With r2SCAN, we obtain for Ba2NiP3 (No. 14) a barium 5p occupation number per atom of 6.0, a centre of gravity of the occupied Ba 5p states with respect to the Fermi energy of -13.69 eV, a nickel 3d occupation number per atom of 9.0, a centre of gravity of the occupied Ni 3d states with respect to the Fermi energy of -1.82 eV, a phosphorus 3p occupation number per atom of 4.1 and a centre of gravity of the occupied P 3p states with respect to the Fermi energy of -3.41 eV.